DFT results

Compound & System & Functional & Remark & Closest approach of the molecule's W to any surface O atom [Å] & Closest approach of the molecule's F to any surface Ru atom [Å] & max. Δd/d$_{0}$ of the molecule's W-F bonds on adsorption [%] & net molecular charge in the adsorbed state (Bader partitioning) [e] \\
\hline
disordered RuO$_{2}$ layer on Ru(0001), with 3.8 OH per nm² (a model of ruthenium's native oxide) & WF6 adsorbed, in-plane cell area 1.57 nm² & r²SCAN+rVV10 & includes a rearrangement of the surface; one patch of a glass that a learned potential made & 2.01 & 2.16 & 11 & -0.23 \\